crystal	symmetry	theory	result
InB2N3	Cmc21	PBEsol	calculated minimum direct energy gap 0.875 eV
SnPb6SeTe6	R3m, no. 160	PET-OMAD-S (machine-learned potential)	cell volume per atom 32 Å³ per atom